With RPBE on r2SCAN geometries, we obtain for one impact of a neutral 50 eV Ar atom on Si(100)-2×1 fully covered by F-Si-Si-F dimers (incident at 55° from the normal, on a line that passes 1.84 Å from F 1.5 Å above the top and 1.23 Å from F 1.5 Å above the top, slab at 0 K, at the moment of the greatest force on the projectile) (remark: not checked against measurements; one trajectory, not a mean) a relative potential energy (reference: substrate at rest, projectile far from the surface) of 12.53 eV. Calculations on one impact of a neutral 50 eV Ar atom on bare (100)-oriented TiN surface (incident at 55° from the normal, on a line that passes 1.00 Å from N at the top and 0.68 Å from Ti 0.2 Å below the top, slab at 0 K, at the moment of the greatest force on the projectile) with r²SCAN (remark: not checked against measurements; one trajectory, not a mean) yield a relative potential energy (reference: substrate at rest, projectile far from the surface) of 18.27 eV. Calculations on one impact of a neutral 50 eV Ar atom on Ge(100)-2×1 fully covered by Cl-Ge-Ge-Cl dimers (perpendicular incidence, impact site 0.1 Å from the centre of the largest hollow among the top atoms, path missing Ge (2.6 Å below the top) by 0.09 Å and Ge (4.0 Å below the top) by 1.91 Å, slab temperature 0 K, at the time of peak projectile force) with PBEsol on r2SCAN geometries (remark: not checked against measurements; one trajectory, not a mean) yield a relative potential energy (reference: substrate at rest, projectile far from the surface) of 33.00 eV. Calculations on one impact of a neutral 15 eV He atom on pristine tungsten (100) surface (0° incidence along the surface normal, b = 1.86 Å and b = 1.91 Å for two top-layer W atoms, T$_s$ = 0 K, when the projectile feels the largest force) with r2SCAN+rVV10 on r2SCAN geometries (remark: not checked against measurements; one trajectory, not a mean) yield a relative potential energy (reference: substrate at rest, projectile far from the surface) of 13.44 eV. Calculations on one impact of a neutral 25 eV Kr atom on free sheet of graphene (0° incidence along the surface normal, b = 1.10 Å and b = 1.11 Å for two top-layer C atoms, T$_s$ = 0 K, when the projectile feels the largest force) with RPBE on r2SCAN geometries (remark: not checked against measurements; one trajectory, not a mean) yield a relative potential energy (reference: substrate at rest, projectile far from the surface) of 11.66 eV. With r²SCAN, we obtain for one impact of a neutral 50 eV Ar atom on Si0.5Ge0.5(100)-(2×1), with one Cl on each dimer atom (incident at 75° from the normal, on a line that passes 1.96 Å from Cl 2.0 Å above the top and 1.78 Å from Cl 1.9 Å above the top, slab at 0 K, at the moment of the greatest force on the projectile) (remark: not checked against measurements; one trajectory, not a mean) a relative potential energy (reference: substrate at rest, projectile far from the surface) of 2.86 eV. With r²SCAN, we obtain for one impact of a neutral 25 eV Xe atom on free monolayer of h-BN (incident along the normal, aimed at a point 0.1 Å from the highest B atom, on a line that passes 0.10 Å from B at the top and 1.38 Å from N at the top, slab at 0 K, at the moment of the greatest force on the projectile) (remark: not checked against measurements; one trajectory, not a mean) a relative potential energy (reference: substrate at rest, projectile far from the surface) of 8.48 eV. With r²SCAN, we obtain for one impact of a neutral 25 eV He atom on reorganized amorphous Si$_3$N$_4$ network with fluorine and NH present (impinging along the normal, aimed 0.1 Å from the highest Si, with the line 0.69 Å from an F atom 0.6 Å over the top and 0.10 Å from an Si atom 0.8 Å under the top, surface at 0 K, at maximum projectile force) (remark: not checked against measurements; one trajectory, not a mean; a learned potential made the glass) a relative potential energy (reference: substrate at rest, projectile far from the surface) of 11.72 eV. Calculations on one impact of a neutral 25 eV Ne atom on fluorinated ($\bar{1}$11) surface of monoclinic HfO$_2$ with 18.3 fluorine atoms per square nanometer (normal incidence, b(F) = 1.14 Å and b(Hf) = 1.30 Å, with F 1.0 Å above and Hf 0.5 Å below the top, T$_s$ = 0 K, taken at maximum projectile force) with r²SCAN (remark: not checked against measurements; one trajectory, not a mean) yield a relative potential energy (reference: substrate at rest, projectile far from the surface) of 5.60 eV. With RPBE on r2SCAN geometries, we obtain for one impact of a neutral 25 eV Ar atom on WSe$_2$ (monolayer) (incidence along the surface normal, lateral distance 1.12 Å to an Se at the top and 1.16 Å to a W 1.7 Å below the top, slab temperature 0 K, at peak projectile force) (remark: not checked against measurements; one trajectory, not a mean) a relative potential energy (reference: substrate at rest, projectile far from the surface) of 12.65 eV. Calculations on one impact of a neutral 25 eV Xe atom on amorphous SiO$_2$ bearing F, in a rearranged configuration (perpendicular impact, aimed 0.56 Å laterally from a F atom 1.4 Å beneath the top and 0.92 Å from a Si atom 2.3 Å beneath the top, 0 K slab, at the instant of greatest force on the projectile) with r²SCAN (remark: not checked against measurements; one trajectory, not a mean; a learned potential made the glass) yield a relative potential energy (reference: substrate at rest, projectile far from the surface) of 4.48 eV.